Within DFT-HSE06, Mn2ZnGaGe2 (space group Cmcm) (remark: doubtful) is found to have a highest zone-centre vibration of the computed cell of 262.6 cm⁻¹ and an energy of mixing from MnGaGe and MnZnGe in the I4/mmm structure of -4.710 meV/atom.
ordered HgS0.5Se0.5 (space group P-4m2) was studied in DFT-PBEsol, where its highest zone-centre vibration of the computed cell equals 258.9 cm⁻¹.
MnTe (space group Cmc21) (+2.4% biaxial strain in the (100) plane, other dimensions held) was studied in DFT-HSE06, where its highest zone-centre vibration of the computed cell equals 177.2 cm⁻¹, its largest spin moment on one atom equals 4.659 μB, its energy relative to the unstrained cell equals 9.678 meV/atom and its mean in-plane stress, positive in tension equals 1.904 GPa. Experiment gives unstrained MnTe (NiAs type, P63/mmc) an ordered moment of 5 μB (for Mn).
Within DFT-r2SCAN, Zr3SnO8 (space group Cm) is found to have a highest zone-centre vibration of the computed cell of 837.6 cm⁻¹ and an energy of mixing from SnO2 and ZrO2 in the C2/m structure of -2.214 meV/atom.
Within HISS, tungsten digermanide (space group P6222) is found to have a highest zone-centre vibration of the computed cell of 269.5 cm⁻¹.
HfSnO4 (space group Pnc2) was studied in DFT-PBEsol, where its highest zone-centre vibration of the computed cell equals 745.7 cm⁻¹ and its energy of mixing from SnO2 and HfO2 in the Pbcn structure equals 13.73 meV/atom.
CsKPdBr4 (space group I-4m2) was studied in DFT-HSE06, where its highest zone-centre vibration of the computed cell equals 248.1 cm⁻¹ and its energy of mixing from Cs2PdBr4 and K2PdBr4 in the I4/mmm structure equals 14.80 meV/atom.
SrCu2O3 (space group Cmmm) (under 10 GPa pressure) was studied in SevenNet-l3i5 (machine-learned potential), where its highest zone-centre vibration of the computed cell equals 638.9 cm⁻¹.
B4As3P (space group Cm) was studied in HISS, where its highest zone-centre vibration of the computed cell equals 787.0 cm⁻¹ and its energy of mixing from BAs and BP in the P63mc structure equals 13.30 meV/atom.
Fr3HBrCl (space group C2/m) was studied in DFT-r2SCAN, where its highest zone-centre vibration of the computed cell equals 538.5 cm⁻¹ and its energy of mixing from Fr3HCl2 and Fr3HBr2 in the P-3m1 structure equals 2.798 meV/atom.
InAl4AsPSb3 (space group Cm) was studied in DFT-r2SCAN, where its highest zone-centre vibration of the computed cell equals 400.1 cm⁻¹ and its energy of mixing from InAl4As2Sb3 and InAl4P2Sb3 in the Cm structure equals 0.395 meV/atom.
Ba2Cu3Ag (space group Cm) was studied in SevenNet-0 (machine-learned potential), where its highest zone-centre vibration of the computed cell equals 164.2 cm⁻¹ and its energy of mixing from BaAg2 and BaCu2 in the P6/mmm structure equals 16.56 meV/atom.
Within DFT-HSE06, AuCrS2 (space group R-3m) (+2% biaxial strain in the (10-10) plane) is found to have a highest zone-centre vibration of the computed cell of 422.4 cm⁻¹, a largest spin moment on one atom of 2.985 μB, an energy relative to the unstrained cell of 10.70 meV/atom and a mean in-plane stress, positive in tension of 4.305 GPa.
Ir2PdPtO8 (space group Immm) was studied in MACE-MPA-0 (machine-learned potential), where its highest zone-centre vibration of the computed cell equals 595.3 cm⁻¹.
Within SevenNet-l3i5 (machine-learned potential), Pb2NiN2 (space group I4/mmm) (fixed Ca2NiN2 cell) is found to have a highest zone-centre vibration of the computed cell of 569.4 cm⁻¹.
Within DFT-r2SCAN, KBeBr3 (space group Cmc21) is found to have a highest zone-centre vibration of the computed cell of 539.1 cm⁻¹.
Within DFT-HSE06, CuAuAl2S4 (space group I-4) is found to have a highest zone-centre vibration of the computed cell of 455.1 cm⁻¹ and a hole mass (harmonic mean over directions) of 0.934 m_e.
Ga3PSb2 (space group I-4m2) was studied in DFT-r2SCAN, where its highest zone-centre vibration of the computed cell equals 323.1 cm⁻¹.
rhombohedral nickel(III) fluoride (space group R-3c) was studied in DFT-r2SCAN, where its highest zone-centre vibration of the computed cell equals 573.8 cm⁻¹ and its largest spin moment on one atom equals 0.960 μB.
Within DFT-r2SCAN, Mg2ZnSSeTe (space group C2) is found to have a highest zone-centre vibration of the computed cell of 324.7 cm⁻¹ and an energy of mixing from Mg3SSeTe and Zn3SSeTe in the Imm2 structure of -2.456 meV/atom.
SbAsOS2 (space group Cmc21) was studied in rVV10, where its highest zone-centre vibration of the computed cell equals 660.5 cm⁻¹.
Al2SeSCl2 (space group Pm) was studied in rVV10, where its highest zone-centre vibration of the computed cell equals 546.6 cm⁻¹ and its energy of mixing from AlSCl and AlSeCl in the P3m1 structure equals 2.979 meV/atom.
Ni3PtAl8 (space group Pm-3m) was studied in DFT-r2SCAN (remark: doubtful), where its highest zone-centre vibration of the computed cell equals 369.9 cm⁻¹.
Ca2Cd3Se4Te (space group Cm) was studied in DFT-PBEsol, where its highest zone-centre vibration of the computed cell equals 202.0 cm⁻¹ and its hole mass (harmonic mean over directions) equals 0.506 m_e.
Within PET-OMAD-S (machine-learned potential), NiAgO2 (space group P2/m) is found to have a highest zone-centre vibration of the computed cell of 638.6 cm⁻¹.
La2PtSi3 (space group Pmm2) was studied in PET-OMat-S (machine-learned potential), where its highest zone-centre vibration of the computed cell equals 398.4 cm⁻¹.
Within DFT-PBEsol, BeZn3Se4 (space group P-43m) is found to have a highest zone-centre vibration of the computed cell of 463.9 cm⁻¹ and an energy of mixing from ZnSe and BeSe in the F-43m structure of 14.82 meV/atom.
ordered K0.5Rb0.5LiTe (space group P4mm) was studied in r2SCAN+D4, where its highest zone-centre vibration of the computed cell equals 327.5 cm⁻¹.
Within DFT-HSE06, MgNiO2 (space group Pmmm) (uniaxial [001] strain of -3%) is found to have a highest zone-centre vibration of the computed cell of 608.9 cm⁻¹, a largest spin moment on one atom of 1.681 μB, an energy relative to the unstrained cell of 8.956 meV/atom and a uniaxial stress, positive in tension of -11.01 GPa.
Within DFT-r2SCAN, ordered Na0.75Li1.25S (space group Pm) is found to have a highest zone-centre vibration of the computed cell of 478.7 cm⁻¹.
Within DFT-r2SCAN, BeZnSe2 (space group R3m) is found to have a highest zone-centre vibration of the computed cell of 510.6 cm⁻¹.
Within DFT-r2SCAN, Zn4SO3 (space group P-43m) is found to have a highest zone-centre vibration of the computed cell of 477.6 cm⁻¹ and an energy of mixing from ZnS and ZnO in the F-43m structure of 84.86 meV/atom.